Calculated properties

Calculations on Ba₃Ti₃O₈ (P4/mmm, #123) with DFT-r2SCAN yield a ΔH_f of -3.25 eV atom⁻¹.
With DFT-r2SCAN, we obtain for Tc₃Si (P4/mmm, #123) a ΔH_f of -0.26 eV atom⁻¹.
Calculations on MgGa₂Te₄ (I4̄, #82) with r2SCAN+rVV10 yield a ΔH_f of -0.57 eV atom⁻¹.
With DFT-r2SCAN, we obtain for CaWO₄ (calcium tungstate) (C2/c, #15) a ΔH_f of -2.82 eV atom⁻¹. Experiment gives CaWO4 (I41/a) a formation enthalpy of -381.5 kcal/mol (298 K, hydrogen reduction equilibrium).
With DFT-r2SCAN, we obtain for HgCdTe2 (C2/m) a ΔH_f of -0.25 eV atom⁻¹.
Calculations on Ca2CdTe3 (Pnma) with DFT-r2SCAN yield a ΔH_f of -1.31 eV atom⁻¹.
With DFT-r2SCAN, we obtain for Y₁₆Bi₁₅VO₄₈ (P1, #1) a ΔH_f of -2.56 eV atom⁻¹.
Calculations on Al₂TeS₅ (P1, #1) with r2SCAN+rVV10 yield a ΔH_f of -0.70 eV atom⁻¹.
Calculations on Th₃CoSi₂ (Pnma, #62) with DFT-r2SCAN yield a ΔH_f of -0.61 eV atom⁻¹.
With DFT-HSE06, we obtain for InAlP₂ (P4̄m2, #115) a ΔH_f of -0.52 eV atom⁻¹.
Calculations on NbWO₅ (C2/c, #15) with HSEsol yield a ΔH_f of -2.37 eV atom⁻¹.
Calculations on ThAu2 (P6/mmm) with DFT-r2SCAN yield a ΔH_f of -0.78 eV atom⁻¹.
Calculations on kesterite-type copper cadmium tin sulfide with DFT-r2SCAN yield a ΔH_f of -0.53 eV atom⁻¹.
With DFT-r2SCAN, we obtain for MgTaPd₆ (P4/mmm, #123) a ΔH_f of -0.55 eV atom⁻¹.
With DFT-r2SCAN, we obtain for SrZn4 (Cmcm) a ΔH_f of -0.24 eV atom⁻¹.
Calculations on PdBr (R-3m) with r2SCAN+rVV10 yield a ΔH_f of -0.27 eV atom⁻¹.
Calculations on Ni₂Se (Cmcm, #63) with r2SCAN+rVV10 yield a ΔH_f of -0.18 eV atom⁻¹.
With DFT-PBEsol, we obtain for Zr3Ga3C5 (P63/mmc) a ΔH_f of -0.30 eV atom⁻¹.
Calculations on Ti5Ni2Zn4 (Pbam) with DFT-r2SCAN yield a ΔH_f of -0.33 eV atom⁻¹.
Calculations on Sc₅TiN₆ (C2/m, #12) with revTPSS yield a ΔH_f of -2.02 eV atom⁻¹.
With r2SCAN+rVV10, we obtain for B2 TaMo a ΔH_f of -0.20 eV atom⁻¹.
Calculations on Nb2RuB2 (P4/mnc) with revTPSS yield a ΔH_f of -0.70 eV atom⁻¹.
With DFT-r2SCAN, we obtain for Ni₂Si₃ (Pnma, #62) a ΔH_f of -0.25 eV atom⁻¹.
Calculations on CaMg₄Zn (P6₃/mmc, #194) with DFT-r2SCAN yield a ΔH_f of -0.10 eV atom⁻¹.
With DFT-r2SCAN, we obtain for In₁₆O₂₃ (P1, #1) (without spin polarization) a ΔH_f of -1.79 eV atom⁻¹.
With DFT-r2SCAN, we obtain for Fe6GaAl5 (C2/m) a ΔH_f of -0.17 eV atom⁻¹.
With DFT-PBEsol, we obtain for Co4Ni3 (P63/m) a ΔH_f of -0.01 eV atom⁻¹.
With DFT-r2SCAN, we obtain for AlTiN2 (P4/mmm) a ΔH_f of -1.52 eV atom⁻¹.
With DFT-r2SCAN, we obtain for Fe₆AlGe (P4/mmm, #123) a ΔH_f of -0.01 eV atom⁻¹.
Calculations on Hf₃CdC₂ (P6₃/mmc, #194) with DFT-r2SCAN yield a ΔH_f of -0.81 eV atom⁻¹.
With DFT-r2SCAN, we obtain for ScIrGe (Pnma, #62) a ΔH_f of -1.03 eV atom⁻¹.
Calculations on Zn₂SnSiP₄ (I4̄, #82) with DFT-r2SCAN yield a ΔH_f of -0.33 eV atom⁻¹.